First-principles data

Q: What does r²SCAN-D4/SMD//B3LYP-D4 give for Si–O scission by 2 HF(aq) in the Si(OH)<sub>2</sub>F-OSiH<sub>3</sub> cluster representing SiO<sub>2</sub> (3 extra explicit H2O, [preassociated etchant] = 1 M, associative mechanism) (remark: this method missed its lab check)?
A: The Gibbs energy barrier at 25 °C (largest rise from the reactants or any minimum reached first) is 40.0 kJ/mol and the log10 of the Eyring rate per bond in s⁻¹ (25 °C, 1 mol/L of preassociated etchant) is 5.8.